Task: estimate the PET-OMat-S (machine-learned potential) result for tetragonal Zn$_4$SSe$_2$Te in I-4.
Answer: incompressibility 54 GPa

Task: estimate the MACE-MPA-0 (machine-learned potential) result for tetragonal WGeSi in I4mm.
Answer: incompressibility 214 GPa

Task: estimate the PBEsol result for tetragonal Cs$_2$AgCl$_7$ in I4/mmm.
Answer: incompressibility 15 GPa

Task: estimate the PBEsol result for tetragonal BeMgSi$_2$P$_4$ in I-4.
Answer: incompressibility 86 GPa

Q: What does PBEsol give for monoclinic BaSrIn$_4$O$_8$ in Pm?
A: The incompressibility is 108 GPa.

Task: estimate the PBEsol result for orthorhombic MgHg$_2$S$_3$ in Cmc2$_1$.
Answer: incompressibility 59 GPa

Task: estimate the PBEsol result for SrCoIn2 in Cmcm.
Answer: incompressibility 53 GPa

Q: What does PBEsol give for AuAgF6 in P312?
A: The incompressibility is 40 GPa.

Q: What does PET-OMAD-S (machine-learned potential) give for monoclinic Zn$_2$Ge$_2$Bi$_3$As in C2?
A: The incompressibility is 46 GPa.

Task: estimate the PET-OMAD-S+D3(BJ) (machine-learned potential) result for monoclinic Mg$_2$Zn$_2$CdS$_5$ in Cm.
Answer: incompressibility 68 GPa

Experimentally, MgGeO3 (ilmenite, R-3) has a bulk modulus of 195 GPa (diamond-anvil powder XRD).
Task: estimate the PBEsol result for MgGeO3 in C2/m.
Answer: incompressibility 125 GPa

Task: estimate the MACE-MPA-0 (machine-learned potential) result for tetragonal HfSc$_3$Ti$_4$P$_4$ in I4mm.
Answer: incompressibility 140 GPa

Task: estimate the PBEsol result for monoclinic ordered Ba$_2$Zn$_{0.75}$Cd$_{0.25}$ in C2/m.
Answer: incompressibility 16 GPa

Task: estimate the rVV10 result for trigonal ZrTi$_2$Te$_6$ in P-31m.
Answer: incompressibility 33 GPa

Task: estimate the PBEsol result for tetragonal Mg$_3$Sc$_4$Hf in P4/mmm.
Answer: incompressibility 56 GPa

Task: estimate the HSE06 result for orthorhombic Y$_2$RhSi in Amm2.
Answer: incompressibility 85 GPa